Calculated properties

compound & space group & method & remark & ΔHf [eV atom⁻¹] \\
\hline
Cu3AuI4 & No. 215 & GGA-PBEsol & - & -0.21 \\
MgPdO3 & P6322 & HSE & doubtful: it includes the strain energy of another functional's geometry & -1.16 \\